When a substitutional chlorine impurity at the oxygen site adjacent to a substitutional gallium impurity at the aluminum site in corundum (alumina) (charge +2, spin 1/2, about C1 symmetry, nucleus: Al with 6 O at 1.83 to 1.98 Å, 1.94 Å from the atom with the most spin) is calculated with hybrid DFT (HSE06) (remark: the isotropic part lacks core polarization), the smallest-magnitude principal value of the ²⁷Al hyperfine tensor is -11.4 MHz, the principal ²⁷Al hyperfine coupling of second-largest magnitude is -13.8 MHz and the aluminum-27 A-tensor principal value with the largest magnitude is -13.9 MHz.
We ran optB86b-vdW on r²SCAN geometries on a substitutional tantalum impurity at the vanadium site in VN (vanadium nitride) [No. 187] (chemical-potential range limited by precipitation of the pure elements or by vacancies forming spontaneously, without other compounds as competing phases) (remark: not checked against measurements) and found that its heat of solution of bulk tantalum at the V-rich limit is 0.51 eV and its heat of solution of bulk tantalum at the N-rich limit is -2.22 eV.
When cation–anion co-doped tetragonal ZrO2 (P42/nmc) with Sc on 3.12% of cation sites and Cl on 1.56% of anion sites (fully relaxed, single Zr31ScO63Cl SQS) is calculated with HSE06 on r²SCAN+rVV10 geometries (remark: the same calculation in r2SCAN+rVV10 missed its lab check), the relative energy (polar Pca2_1 phase = 0) is 38.1 meV per formula unit.
When a Si atom (bonded to 2 H at 1.48 to 1.50 Å, 1 O at 1.65 Å and 1 Ge at 2.38 Å; bonded to the added H; 0.3 Å into the amorphous SiO2 from the Si0.75Ge0.25/SiO2 interface at the channel's lower face) at interstitial H (charge -1; 1.3 Å into the amorphous SiO2 from the Si0.75Ge0.25/SiO2 interface at the channel's lower face) in a stack of HfO2/SiO2/Si0.75Ge0.25(001) (channel strained to Si) is calculated with HSE06 ΔSCF (remark: atoms' shifts narrowly missed their lab check; one small model of the interface; the alloy is an ordered stand-in; the frozen core made Si's shifts 12% too large in test molecules; includes this model's interface dipole), the Si 2p binding energy shift referenced to the average in the interior of defect-free Si0.75Ge0.25 is 0.72 eV.
When the band of the bend of OH bonded to Si (mixed with the Si-O stretch of OH bonded to Si; the higher in wavenumber of 2 such; one mode per cell) at the reacting site before the step O-HfCl3* + HCOOH → O-HfCl2(O2CH)* + HCl (earlier: HfCl4 binds at O-H and loses Cl as HCl) on (101)-oriented alpha-cristobalite SiO2 with 4.9 Q3 Si-OH surface sites per nm² (cell covering 1.6 square nanometres) is calculated with rev-vdW-DF2 (remark: not checked against measurements), the per-cell infrared absorption intensity for light polarized normal to the surface is 48 km/mol.
We ran r²SCAN+rVV10 on HCl-adsorbed anatase TiO2(101) (7.8 HCl/nm², initially bare) (simulation cell with a 1.16 nm² cross-section parallel to the surface) (remark: a rebuilt layer, which a real surface needn't reach) and found that its average Bader charge before modification on lifted surface O bonded to 2 added H is -1.04 e and its mean Bader charge on the modified surface, lifted O bonded to 2 added H is -1.20 e.
When a C atom (in CO; bonded to O, and to Al of the surface) of the adsorbed product of the step Ni(CO)4 → Ni(CO)3* + CO* on clean Al(111) surface (0.91 nm⁻² coverage) is calculated with PBEsol ΔSCF on r²SCAN+rVV10 geometries (remark: not checked against measurements; the product may have lower forms), the C 1s CLS with the bare substrate's work function added, vs. gaseous Ni(CO)4 (C site bonded to O and Ni) is -4.14 eV.
We ran DD-r²SCAN on a substitutional carbon impurity at the oxygen site adjacent to a substitutional calcium impurity at the hafnium site in monoclinic hafnium oxide (lowest formation energy configuration for each q) (remark: the supercell may bias an open shell's anisotropy; not checked against measurements) and found that its lowest eigenvalue of the elastic dipole tensor in charge state 0 (positive for lattice expansion) is 8.1 eV, its median of the three elastic dipole tensor eigenvalues for the defect with charge 0 (positive when the crystal tends to expand) is 11.9 eV and its elastic dipole tensor, max. principal value (q = 0, > 0 for expansion) is 22.0 eV.
When Mg on Zn's site in zinc-blende ZnS [F-43m] is calculated with DD-RSH-CAM, the nearest-neighbor Mg-S distance (charge state 0) is 2.38 Å and the off-centre displacement of the Mg atom at charge 0 is 0.01 Å.
When In_Ta substitutional defect in amorphous Ni50Ta50 (averaged over sites) is calculated with DFT (r2SCAN) (remark: a learned potential made the glass), the QTAIM charge of In is -0.12 e, the Bader region volume of the In atom is 17.0 Å3, the magnetic moment per In atom is 0 Bohr magnetons and the nearest-neighbor distance of In is 2.50 Å.
We ran r²SCAN+rVV10 on the etch step (*C)Si(OH)3 + H2O(g) + H2O(g) → *CH + H2O(g) + Si(OH)4(g) (H2O breaking the last Si-C back bond, with a second H2O as the proton's relay; once the site has reacted with 2 H2O) on 4H-SiC(0001), with one H on each top Si atom (0.98 nm² cell) (remark: not checked against measurements; may include the relief of strain in an etched pit; on the hexagonally stacked one of this polytype's two terraces; other bonds change too) and found that its relative energy of the separated products (separated reactants = 0) is -2.89 eV, its reaction energy ΔE_r (free reactants to adsorbed products, desorption excluded) is -3.90 eV and its total desorption energy of the two gaseous products is 1.00 eV.
When the band of the Mo-N stretch of N bonded to two C and two Mo (mixed with the skeletal bend at N bonded to two C and two Mo; one mode per cell) at the reacting site after the step NMe2* → MeN=CH2* + H* (earlier: NMe2 is adsorbed alone) on clean Mo(110) surface (cell covering 1.1 square nanometres) is calculated with DFT-PBEsol (remark: the product may have lower forms), the mean bond length ⟨r⟩ of the stretching bonds is 2.110 Å.
When a substitutional phosphorus impurity at the nitrogen site in Al7BN8 [No. 8] (ordered alloy, lattice site 2a, coordination shell B ×1, Al ×3 at avg. 1.83 Å) is calculated with DD-RSH-CAM (remark: this charge state isn't settled), the nearest-neighbor P-B distance (charge state 0) is 1.94 Å, the off-centre displacement of the P atom at charge 0 is 0.03 Å, the nearest-neighbor P-B distance (charge state -2) is 1.95 Å and the off-centre displacement of the P atom at charge -2 is 0.03 Å.
When aqueous Al-N scission with HF as the etching species (Al(NH2)2(NH3)-NHAl(NH2)2(NH3) cluster for AlN) (with 3 extra explicit water molecules and 1 M etchant, route where the new group first attaches to the metal) is calculated with ωB97M-V/SMD//B3LYP-D4 (remark: this method missed its lab check; the metal has fewer neighbors than in many solids, so may react far more easily than its film; the metal may hold too few waters; ωB97M-V's barriers on metals are below measured ones; forms with a further bridge, which can be much lower, were left out), the Gibbs energy of activation at 25 °C taken as the largest increase from the reactants or any preceding minimum is 45.7 kJ mol⁻¹ and the lg(k/s⁻¹) per bond from Eyring theory at 25 °C and c(etchant) = 1 mol/L is 4.8.
We ran DFT (r2SCAN) on an O atom (bonded to 4 Ga; to 3 Ga without the defect; 3.33 Å from the defect) at interstitial H (charge -1; as a hydroxyl; nearest metals Ga at 2.4 Å, Ga at 2.4 Å, Ga at 2.6 Å, Ga at 2.6 Å and Ga at 2.6 Å) in amorphous Ga2O3 (remark: such values missed their lab check; a learned potential made the glass; metals trap two of the electrons; includes a lasting rearrangement of the glass; the sign means little, as η is near 1) and found that its NQCC C_Q for ¹⁷O is -2.16 MHz and its η_Q is 0.92.
We ran PBEsol on HSE06 geometries on a substitutional oxygen impurity at the nitrogen site adjacent to a substitutional yttrium impurity at the aluminum site in wurtzite aluminum nitride (charge 0, spin 1/2, about C1 symmetry, nucleus: Al with 3 N at 1.90 to 1.92 Å and 1 O at 2.01 Å, with the most spin) (remark: this charge is never the stable one; the isotropic part lacks core polarization) and found that its a_iso(²⁷Al) is 217 MHz and its ²⁷Al dipolar hyperfine coupling b (A_∥ = a_iso + 2b) is 16.4 MHz.
When a substitutional carbon impurity at the oxygen site adjacent to a substitutional chlorine impurity at the oxygen site in monoclinic zirconia [No. 14] (charge 0, spin 1/2, on the O site with 4 Zr at a mean 2.21 Å and the O site with 3 Zr at a mean 2.09 Å, about C1 symmetry, nucleus: Zr with 5 O at 2.06 to 2.26 Å, 1 C at 2.31 Å and 1 Cl at 2.43 Å, 2.31 Å from the atom with the most spin) is calculated with r²SCAN on HSE06 geometries (remark: this charge is never the stable one; the isotropic part lacks core polarization; in a test radical the isotropic part was over 25% off the all-electron value), the ⁹¹Zr dipolar hyperfine term T (A∥ = a_iso + 2T) is -4.06 MHz.
We ran PBEsol on HSE06 geometries on an O vacancy (charge 0; 3.1 Å into the amorphous SiO2 from the interface; nearest its centre are Si at 1.4 Å, Si at 1.4 Å and O at 2.2 Å) in a stack of bilayer of a-ZrO2 on top of a-SiO2 (remark: atoms' shifts narrowly missed their lab check; one small model of the interface) and found that its initial-state O 1s binding energy shift due to the defect, for a single atom 2.7 Å from the defect centre is -0.05 eV, its initial-state O 1s binding energy shift due to the defect, for a single atom 3.1 Å from the defect centre is 0.05 eV, its initial-state Si 2p binding energy shift due to the defect, for a single atom 3.2 Å from the defect centre is 0.08 eV, its initial-state Si 2p binding energy shift due to the defect, for a single atom 3.3 Å from the defect centre is 0.00 eV, its initial-state O 1s core-level shift (CLS) in binding energy due to the defect for a single atom at 3.3 Å from its centre (lower in value of 2 inequivalent sites there) is 0.08 eV and its defect-induced ΔE_B(O 1s) (initial state, one atom 3.3 Å from the defect center, higher of 2 distinct values there) is 0.15 eV.
We ran HSE06-D3(BJ)//r²SCAN+rVV10 on the reaction SbH* → Sb* + H* (decomposition of an adsorbed fragment; the group's H moves to a surface Ge atom that is bonded to its site) bridging neighbouring atoms of two dimers in one row (Si and Si) on otherwise clean Si0.5Ge0.5(001)-(2×1) strained to the Si lattice constant (−2.0%) (cell cross-section 2.36 nm² parallel to the surface) (remark: not checked against measurements; one random arrangement of the alloy; the reference surface relaxed to a lower form) and found that its reaction energy, E(products) − E(reactants) is 0.00 eV and its reaction energy to the product at the most stable site found is -0.22 eV.
When Cl transfer to the surface (SiCl2* → SiCl* + Cl*) on the Si-terminated Mo3Si(110) slab with a preadsorbed F layer of 14.8 atoms nm⁻² (1.35 nm² of surface per periodic cell) is calculated with RPBE//rev-vdW-DF2 (remark: the layer has a lower arrangement that the search missed; the barrier may be too high, as the path starts above the reactants' lowest state; the surface itself rearranges; counts from the reactant's rearranged layer; the top may be too high, as its layer is in a higher form than the reactant's; may include a further rebuilding of the surface; only an estimate, as no saddle converged), the change in transition-state energy from the clean surface, with both energies relative to the gas is 2.62 eV.
We ran HSE06+D3(BJ) on an O vacancy near the interface of an amorphous Al2O3 layer on a MoS2 monolayer (6.3 Å deep in the a-Al2O3 layer measured from interface 2, bonded to 3 Al) (remark: one site in one model) and found that its total spin moment in charge state +2 is 0.00 Bohr magnetons and its shortest Al–Al internuclear distance across the vacancy with defect charge q = +2 is 3.22 Å.
We ran HSE06//r²SCAN+rVV10 on the reaction HCl(g) → HCl(surface, split or whole) on initially clean monoclinic WO3(001) with 0.9 HCl per nm² adsorbed (simulation cell with a 1.08 nm² cross-section parallel to the surface) (remark: not checked against measurements) and found that its integral reaction energy at this coverage, averaged from zero coverage is -0.22 eV.
We ran rev-vdW-DF2 on the surface reaction SiH3CH3* → SiH2CH3* + H* on silicon-terminated NiSi2(111) precovered with 1.7 PF3/nm² (1.15 nm² of surface per periodic cell) and found that its breaking Si-H bond distance at the TS is 1.91 Å, its TS imaginary mode frequency with a frozen slab (absolute value) is 453 1/cm, its net atomic Bader charges summed over the adsorbate in the transition state is -0.30 e and its ΔZPE‡ (forward) is -0.08 eV.
We ran harmonic transition-state theory on rev-vdW-DF2 on the reaction Pt(CH2CHCH2)2* → Pt(CH2CHCH2)* + CH2CHCH2* on Si-terminated PtSi(011) (axes b < a < c) precovered with 5.7 I per nm² (1.58 nm² of surface per periodic cell) (remark: this method missed its lab check on clean surfaces' barriers; the layer rearranges into a higher form than its reference, and a lower one may exist; may be too fast, as any rise to the separated fragments isn't counted) and found that its decadic logarithm of the reactive sticking coefficient at 300 °C in the absence of blocking by the layer is -2.5.
When the reaction Si-O + H2S → Si-SH + H-O of one molecule with one Si-O bond in amorphous SiO2 containing one OH for every six silicon atoms (simulated as Si36O75H6) (breaking one 1.63 Å bond, chosen for its low saddle-point energy, between an attacked Si with 4 O ligands and a leaving O linking 2 Si at an angle of 136°) is calculated with r²SCAN on r²SCAN+rVV10 geometries (remark: the same calculation in r2SCAN+rVV10 missed its lab check on reaction energies; the glass is a bond-switching model), the reaction energy relative to the gas-phase molecule and the pristine glass (negative = exothermic) is 0.71 eV.
We ran r²SCAN molecular dynamics on the recoil ejection of Cu from the surface of initially clean Cu(111) with 27.3 H atoms added per nm² (kick along the outward normal to the Cu atom, which has 9 Cu-Cu and 4 Cu-H bonds to the surface and lies 0.98 Å below the highest atom, 0.66 nm² cell at 0 K, one trajectory after a recoil of 6.027 eV, the departing fragment being the kicked atoms with any ligands that hung on them, less any that have broken away) (remark: may be off, as the trajectory didn't conserve energy well) and found that its kinetic energy of the departing fragment along the surface normal at t = 104.25 fs is 1.48 eV, its kinetic energy of the departing fragment along the surface normal at t = 129.84 fs is 0.98 eV, its kinetic energy of the departing fragment along the surface normal at t = 161.63 fs is 0.81 eV, its kinetic energy of the departing fragment along the surface normal at t = 194.51 fs is 0.70 eV and its kinetic energy of the departing fragment along the surface normal at t = 229.21 fs is 0.62 eV.
When a surface Ta atom (bonded to 10 Ta, and to B of the adsorbate; level with the adsorbate-free surface's top heavy atom) beside the adsorbed product of the step BH3 → BH2* + H* on clean Ta(110) surface (0.81 nm⁻² coverage) is calculated with r²SCAN+rVV10 (remark: the product may have lower forms), the minimum Ta–Ta bond length is 2.78 Å, the length of the longest tantalum–tantalum bond is 3.33 Å and the d(Ta–B_ads) is 2.76 Å.
We ran ωB97M-V/C-PCM//B3LYP-D4 on the HF-mediated oxidation of the Si-H linkage of cluster SiH(GeH3)2-H (SiGe model) by H2O2 in H2O (extra explicit H2O: 3, etchant: 1 M and preassociated, oxidation: multistep) (remark: this method missed its lab check) and found that its Gibbs energy of activation at 25 °C taken as the largest increase from the reactants or any preceding minimum is 145.6 kJ mol⁻¹ and its log10 of the reaction rate per bond in 1/s from the Eyring equation at 25 °C with the preassociated etchant complex at 1 M is -12.7.
When the gas-phase oxygen transfer Cu(hfac) + N2O → CuO(hfac) + N2 (hfac: hexafluoroacetylacetonate) is calculated with PBE0-D3(BJ) on a saddle from the learned potential OrbMol-v2 (remark: not checked against measurements; DFT didn't confirm this saddle; a far lower saddle may exist), the electronic energy of the step 1 of 2 transition state on the triplet surface relative to separated reactants is 134.3 kJ mol⁻¹.
When an iron interstitial in ordered Ga0.875Al0.125As [No. 216] (ordered alloy) is calculated with r²SCAN with HSE06 band edges (remark: a lower state may be missing; a charge may not be stable), the most positive stable charge state is 2 e.
We ran ωB97X-D3(BJ) on the transition state of the gas-phase ligand exchange Ir(acac)(cod) + Al(CH3)3 → Ir(CH3)(cod) + Al(acac)(CH3)2 (singlet path, step 1 of 2; acac: acetylacetonate, cod: 1,5-cyclooctadiene) and found that its r_Ir–O (bond cleaved in the reaction) is 2.09 Å, its Mayer bond index of the Ir-O bond that the reaction cleaves is 0.57, its r_Al–C (bond cleaved in the reaction) is 1.99 Å, its Mayer bond index of the Al-C bond that the reaction cleaves is 0.95, its r_Ir–C (bond formed during the reaction) is 2.93 Å and its Mayer bond order of the Ir–C bond formed in the reaction is 0.16.
We ran RPBE//rev-vdW-DF2 on the Al(CH3)F2 adsorbate on Pt(111) (remark: the same calculation in rev-vdW-DF2 missed its lab check on binding energies; a bond is so stretched that an adsorbate may be little more than its pieces) and found that its adsorption free energy in the harmonic approximation at 200 °C and 10 Pa is 0.46 eV, its adsorption free energy in the harmonic approximation at 300 °C and 10 Pa is 0.71 eV and its adsorption free energy in the harmonic approximation at 400 °C and 10 Pa is 0.97 eV.